Within RPBE//rev-vdW-DF2, HCO* → CH* + O* on N/Ti-terminated TiN(100) is found to have a transition-state energy relative to the adsorbed reactant of 0.73 eV.

Mg2Rh (space group I4/mmm) ((111) top surface, current along [1-10], single crystal with fully diffuse surfaces) was studied in r2SCAN + a Boltzmann size-effect model (remark: not checked against measurements; its bulk resistivity comes from a calculation that missed its lab check), where its thin-film resistivity at 295 K and 5 nm thickness equals 15.6 μΩ cm, its thin-film resistivity at 295 K and 10 nm thickness equals 11.5 μΩ cm and its thin-film resistivity at 295 K and 20 nm thickness equals 9.22 μΩ cm.